Calculated properties

We ran r2SCAN meta-GGA on Mn1 Na3 O1 S3 (Cmc2₁, No. 36) and found that its electron density of states mass is 1.8 m_e, its effective density of conduction states at 300 K is 6e+19 per cm³, its distance to the next conduction band of its spin is 0.04 eV, its distance to the conduction bottom of the other spin is 0.68 eV, its hole mass is 7.3 m_e and its hole density of states mass is 3.8 m_e.

We ran r2SCAN meta-GGA on ordered Rb₀.₂₅Li₀.₇₅ZnF₃ (Im-3, No. 204) and found that its electron density of states mass is 0.53 m_e, its effective density of conduction states at 300 K is 9.7e+18 per cm³, its distance to the next conduction band is 3.88 eV, its hole mass is 2.2 m_e, its hole density of states mass is 7.0 m_e and its effective density of valence states at 300 K is 4.6e+20 per cm³.

We ran r2SCAN+rVV10 on Mo1 S4 Se2 W2 (P3m1, No. 156) and found that its electron density of states mass is 1.8 m_e, its effective density of conduction states at 300 K is 6.2e+19 per cm³, its distance to the next conduction band is 0.00 eV, its hole mass is 0.93 m_e, its hole density of states mass is 0.88 m_e and its effective density of valence states at 300 K is 2.1e+19 per cm³.

When Li3AlAs2 (Ibam) is calculated with r2SCAN meta-GGA, the electron density of states mass is 0.95 m_e, the effective density of conduction states at 300 K is 2.3e+19 per cm³, the distance to the next conduction band is 0.15 eV, the hole mass is 0.54 m_e, the hole density of states mass is 0.87 m_e and the effective density of valence states at 300 K is 2e+19 per cm³.

When Ca1 Co2 O8 P2 (C2/c, No. 15) is calculated with r2SCAN+U, the electron density of states mass is 11 m_e, the effective density of conduction states at 300 K is 9.1e+20 per cm³, the distance to the next conduction band of its spin is 0.00 eV, the distance to the conduction bottom of the other spin is 0.73 eV, the hole mass is 4.2 m_e and the hole density of states mass is 2.8 m_e.

When Nb1 Ni2 Sc1 Sn2 (Pmn2₁, No. 31) is calculated with r2SCAN meta-GGA, the electron density of states mass is 1.7 m_e, the effective density of conduction states at 300 K is 5.5e+19 per cm³, the distance to the next conduction band is 0.00 eV, the hole mass is 1.0 m_e, the hole density of states mass is 1.3 m_e and the effective density of valence states at 300 K is 3.9e+19 per cm³.

When Rb2Cu2CdCl6 (C2/m) is calculated with r2SCAN+rVV10, the electron density of states mass is 0.42 m_e, the effective density of conduction states at 300 K is 6.8e+18 per cm³, the distance to the next conduction band is 2.24 eV, the hole mass is 2.7 m_e, the hole density of states mass is 3.7 m_e and the effective density of valence states at 300 K is 1.8e+20 per cm³.

We ran r2SCAN+rVV10 on C₂₀H₁₀Br₂N₂ (C2/c, No. 15) and found that its electron density of states mass is 3.6 m_e, its effective density of conduction states at 300 K is 1.7e+20 per cm³, its distance to the next conduction band is 0.01 eV, its hole mass is 3.1 m_e, its hole density of states mass is 3.7 m_e and its effective density of valence states at 300 K is 1.8e+20 per cm³.

When Na2SnTeS4 (I-4) is calculated with r2SCAN+rVV10, the electron density of states mass is 2.0 m_e, the effective density of conduction states at 300 K is 7.1e+19 per cm³, the distance to the next conduction band is 0.42 eV, the hole mass is 5.7 m_e, the hole density of states mass is 13 m_e and the effective density of valence states at 300 K is 1.1e+21 per cm³.

We ran r2SCAN meta-GGA on Dy1 N4 Tb2 Y1 (P2/m, No. 10) and found that its electron density of states mass is 0.56 m_e, its effective density of conduction states at 300 K is 1e+19 per cm³, its distance to the next conduction band is 0.00 eV, its hole mass is 0.49 m_e, its hole density of states mass is 1.2 m_e and its effective density of valence states at 300 K is 3.2e+19 per cm³.

We ran r2SCAN meta-GGA on Ag2 F8 Sr1 Zn1 (P-1, No. 2) and found that its electron density of states mass is 9.3 m_e, its effective density of conduction states at 300 K is 7.2e+20 per cm³, its distance to the next conduction band of its spin is 0.01 eV, its hole mass is 8.9 m_e, its hole density of states mass is 10 m_e and its effective density of valence states at 300 K is 8.5e+20 per cm³.

We ran r2SCAN+rVV10 on C8H9F2N3O4 (P21) and found that its electron density of states mass is 15 m_e, its effective density of conduction states at 300 K is 1.5e+21 per cm³, its distance to the next conduction band is 0.00 eV, its hole mass is 5.5 m_e, its hole density of states mass is 5.6 m_e and its effective density of valence states at 300 K is 3.3e+20 per cm³.

When C12H17NO3 (P-1) is calculated with r2SCAN+rVV10, the electron density of states mass is 13 m_e, the effective density of conduction states at 300 K is 1.2e+21 per cm³, the distance to the next conduction band is 0.11 eV, the hole density of states mass is 21 m_e, the effective density of valence states at 300 K is 2.4e+21 per cm³ and the distance to the next valence band is 0.33 eV.

When Li2 O4 W1 (R-3, No. 148) is calculated with r2SCAN meta-GGA, the electron density of states mass is 15 m_e, the effective density of conduction states at 300 K is 1.4e+21 per cm³, the distance to the next conduction band is 0.00 eV, the hole mass is 12 m_e, the hole density of states mass is 12 m_e and the effective density of valence states at 300 K is 1e+21 per cm³.

When F1 Na5 O16 Pr4 Si4 (I-4, No. 82) is calculated with r2SCAN meta-GGA, the electron density of states mass is 0.53 m_e, the effective density of conduction states at 300 K is 9.6e+18 per cm³, the distance to the next conduction band is 1.05 eV, the hole mass is 14 m_e, the hole density of states mass is 14 m_e and the effective density of valence states at 300 K is 1.4e+21 per cm³.

We ran r2SCAN+rVV10 on C₁₁H₁₀N₂O₄ (P-1, No. 2) and found that its electron density of states mass is 5.0 m_e, its effective density of conduction states at 300 K is 2.8e+20 per cm³, its distance to the next conduction band is 0.01 eV, its hole mass is 6.2 m_e, its hole density of states mass is 5.1 m_e and its effective density of valence states at 300 K is 2.9e+20 per cm³.

We ran r2SCAN meta-GGA on Cs1 F1 H1 O3 P1 (P-1, No. 2) and found that its electron density of states mass is 0.49 m_e, its effective density of conduction states at 300 K is 8.7e+18 per cm³, its distance to the next conduction band is 2.15 eV, its hole mass is 9.4 m_e, its hole density of states mass is 10 m_e and its effective density of valence states at 300 K is 8.3e+20 per cm³.

We ran r2SCAN meta-GGA on LiTa3O8 (Pmma) and found that its electron density of states mass is 1.5 m_e, its effective density of conduction states at 300 K is 4.8e+19 per cm³, its distance to the next conduction band is 0.00 eV, its hole mass is 4.5 m_e, its hole density of states mass is 5.6 m_e and its effective density of valence states at 300 K is 3.3e+20 per cm³.

When Br6 Np1 Rb1 Tl1 (P-31c, No. 163) is calculated with r2SCAN+rVV10, the electron density of states mass is 11 m_e, the effective density of conduction states at 300 K is 8.8e+20 per cm³, the distance to the next conduction band of its spin is 0.00 eV, the distance to the conduction bottom of the other spin is 0.63 eV, the hole mass is 5.6 m_e and the hole density of states mass is 7.1 m_e.

We ran r2SCAN+rVV10 on Cs3 Te18 Tm11 (C2/m, No. 12) and found that its electron density of states mass is 0.76 m_e, its effective density of conduction states at 300 K is 1.7e+19 per cm³, its distance to the next conduction band is 0.09 eV, its hole mass is 0.67 m_e, its hole density of states mass is 0.99 m_e and its effective density of valence states at 300 K is 2.5e+19 per cm³.

We ran r2SCAN+U on MgV₄O₁₀·4H₂O (P-1, No. 2) and found that its electron density of states mass is 6.8 m_e, its effective density of conduction states at 300 K is 4.4e+20 per cm³, its distance to the next conduction band of its spin is 0.08 eV, its distance to the conduction bottom of the other spin is 0.12 eV, its hole mass is 4.2 m_e and its hole density of states mass is 3.8 m_e.

When Cl1 Gd1 O3 Se1 (Pnma, No. 62) is calculated with r2SCAN meta-GGA, the electron density of states mass is 40 m_e, the effective density of conduction states at 300 K is 6.4e+21 per cm³, the distance to the next conduction band of its spin is 0.00 eV, the hole mass is 5.0 m_e, the hole density of states mass is 5.7 m_e and the effective density of valence states at 300 K is 3.4e+20 per cm³.

When AgBiMnCl6 (P-31c) is calculated with r2SCAN+U+rVV10, the electron density of states mass is 1.4 m_e, the effective density of conduction states at 300 K is 4.3e+19 per cm³, the distance to the next conduction band of its spin is 0.03 eV, the hole mass is 3.1 m_e, the hole density of states mass is 4.9 m_e and the effective density of valence states at 300 K is 2.7e+20 per cm³.

We ran r2SCAN+U on B4 Cr3 O12 Tb1 (R32, No. 155) and found that its electron density of states mass is 2.4 m_e, its effective density of conduction states at 300 K is 9.5e+19 per cm³, its distance to the next conduction band of its spin is 0.03 eV, its distance to the conduction bottom of the other spin is 0.77 eV, its hole mass is 3.6 m_e and its hole density of states mass is 3.1 m_e.